DFT results

Formula	Symmetry	Case	Functional	Remark	Result
the aqueous oxidation of the Si-H bond of SiH2F-H by H2O2	-	3 further explicit waters, etchant at 1 mol/L, an alternative to the lowest path found, multistep oxidation	ωB97M-V/SMD//B3LYP-D4	this method missed its lab check; rough, as a constrained structure stands in for a saddle	largest free energy barrier at 25 °C measured from the reactants or any preceding minimum 106.0 kJ/mol
hcp Ru(0001) / 1 atomic plane of rock-salt TiN(001) / hcp Ru(0001) junction	-	listed from the bottom up, matched at 16:11:16 surface cells, strained by up to 2.1%, each crystal's close-packed rows turned from the last one's by 4° then 4°	DFT-PBEsol	the same calculation in r2SCAN missed its lab check; an idealized interface; a layer is distorted or partly rebuilt; a lower structure may exist	adhesion energy between the TiN and the upper Ru 2.75 J m-2
heavily boron-doped silicon (Fd-3m, 3.12% of sites substituted, 1.5×10²¹ cm⁻³)	-	periodic array of neutral dopants, at the undoped r2SCAN lattice, no spin-orbit coupling	LAK on r2SCAN geometries	not checked against measurements	shift of the valence band maximum on doping, referenced to the host atomic cores 0.156 eV; retained spectral weight at the valence band maximum (VBM) 99 %; B-projected weight of the valence-band edge 4.3 %; host-core-aligned shift of the conduction band minimum (CBM) with doping 0.141 eV; unfolded weight at the conduction band edge Ec 99 %; boron character of the conduction band edge 1.2 %
aqueous Si(NH2)3-N(CH3)SiH3 + H3PO4 reaction (Si–N cleavage, SiCN cluster model)	-	3 further explicit waters, etchant at 1 mol/L, associative path	ωB97M-V/C-PCM//B3LYP-D4	this method missed its lab check; probably overstates the barrier, as another protonated group would leave first; ωB97M-V's Si-N barriers are far below those from measured etch rates	largest free energy barrier at 25 °C measured from the reactants or any preceding minimum 61.8 kJ/mol; log10 of the pseudo-first-order Eyring rate constant per bond in s⁻¹ at 25 °C and 1 mol/L etchant 2.0
BH3 adsorbed on Mo(110) with a precoverage of 1.7 (CH3)3CN nm⁻²	-	1.75 nm² cell	RPBE//rev-vdW-DF2	the same calculation in rev-vdW-DF2 missed its lab check on clean surfaces; the clean surface's cell may differ in width	ΔΔE_ads vs. clean surface (positive = weaker binding) -0.02 eV
the reaction AlCl3* → AlCl2* + Cl* on Rh(211)	-	-	rev-vdW-DF2	this method missed its lab check; it probably has a faster way to split	reaction barrier measured from the adsorbed reactant 0.02 eV; apparent activation energy relative to the gas-phase reactant -3.02 eV
alpha-quartz GeO2	P3121	interstitial F	DFT-HSE06	this charge state isn't settled	shortest F–Ge bond length, q = +1 1.84 Å; shortest F–Ge bond length, q = 0 1.81 Å; shortest F–Ge bond length, q = -1 1.98 Å
second intermediate in the aqueous cleavage of the Si-N bond of Si(OH)F2-NHSiH3 (a cluster model of silicon nitride) by F⁻	-	3 further explicit waters, etchant at 1 mol/L, associative path; at this point: adduct	B3LYP-D4/C-PCM	-	Si-N bond distance (bond to the leaving group) 1.977 Å
cubic Al2Lu	Fd-3m	randomly placed Al atoms on Lu sites, 5.9 per 100 lattice sites, or 18% of the Lu sites	r2SCAN on PBEsol geometries	-	approximate percentage of the projected density of states at EF on Lu atoms 75 %; approximate percentage of the projected density of states at EF on Al atoms 25 %
the reaction SiC* → C* + Si* on Si-terminated MnP-type RhSi(011) (axes b < a < c)	-	-	r2SCAN+rVV10//rev-vdW-DF2	the same calculation in rev-vdW-DF2 missed its lab check; the surface itself rearranges	reaction barrier measured from the adsorbed reactant 0.37 eV
Sb-substituted In2O3 (Ia-3, 6.25% of the In sublattice, dopant concentration 1.9×10²¹ cm⁻³)	-	periodic array of neutral dopants, site beside 6 O, at the undoped r2SCAN lattice, no spin-orbit coupling	LAK on r2SCAN geometries	not checked against measurements	calculated mean energy of the Sb s level in the gap (above the valence band edge) 2.29 eV; calculated bottom of the Sb s level in the gap (above the valence band edge) 2.08 eV; calculated top of the Sb s level in the gap (above the valence band edge) 2.43 eV; filling of the Sb s level in the gap 100 %; share on Sb of the Sb s level in the gap 31 %
hydroxylated rutile SnO2(110), with 4.7 terminal OH and 4.7 bridging OH per nm², after replacing 7.0 OH per nm² by F	-	1.29 nm² cell	r2SCAN+rVV10	sensitive to the slab's thickness	highest occupied energy level in the top half of the slab with respect to vacuum -9.25 eV; conduction band minimum of the slab's upper half relative to vacuum -6.99 eV
gaseous FeBr2(CO)4	-	name: dibromotetracarbonyliron	ωB97M-V//ωB97X-D3(BJ)	-	Fe 3d contribution to the hole orbital after ionisation without geometry relaxation 72 %; Br 4p contribution to the hole orbital after ionisation without geometry relaxation 26 %; r_rms (ionized orbital, vertical ionization) 1.6 Å
reaction Al(N(CH3)2)2(Cp)* → Al(N(CH3)2)2* + (Cp)* on Al-terminated θ-CuAl2(001)	-	-	RPBE//rev-vdW-DF2	-	reaction barrier measured from the adsorbed reactant 0.77 eV; apparent activation energy relative to the gas-phase reactant -0.22 eV
a-In–Ga–Zn–O with cation ratio In:Ga:Zn = 5:1:3	-	metal with a share of the trapped electrons at interstitial H (charge -1; with two electrons trapped on metals)	HSE06 ΔSCF on r2SCAN geometries	not checked against measurements; a learned potential made the glass; without the cell's charged background, about 0.2 eV higher per unit of positive charge; most sites may ionize in a larger cell; some sites aren't minima in HSE06; most sites include a lasting rearrangement of the glass; most sites are probably less stable than at charge +1	mean In 3d core-level binding-energy shift over 21 In sites (relative to the In mean in the defect-free film) -0.44 eV; lowest shift in In 3d core-electron binding energy (ΔCEBE) among 21 indium sites, measured from the indium mean in the defect-free film -0.95 eV; In 3d core-level binding energy shift relative to the In average in the defect-free film (maximum over 21 sites where the atom is In) 0.03 eV; site-averaged In 3d CLS in 3-fold oxygen coordination (4 sites, site BE minus mean In BE in the defect-free film) -0.41 eV; site-averaged In 3d CLS in 4-fold oxygen coordination (12 sites, site BE minus mean In BE in the defect-free film) -0.46 eV; site-averaged In 3d CLS in 5-fold oxygen coordination (5 sites, site BE minus mean In BE in the defect-free film) -0.40 eV
a-GaZnO (Ga:Zn = 5:1)	-	Ga atom (neighbours O at 1.84, 1.93, 2.10, 2.15 and 2.26 Å; H at 1.68 Å; nearest metal Ga at 2.93 Å; 1.68 Å from the defect) at interstitial H (charge -1; as H on metal; nearest metals Ga at 1.7 Å, Ga at 2.0 Å, Ga at 2.2 Å, Ga at 2.7 Å and Ga at 2.9 Å)	HSE06 ΔSCF on r2SCAN geometries	not checked against measurements; a learned potential made the glass; usually not the lowest form at this charge; without the cell's charged background, about 0.2 eV higher per unit of positive charge	gallium 2p core-level binding energy minus its mean value in the film without defects -0.40 eV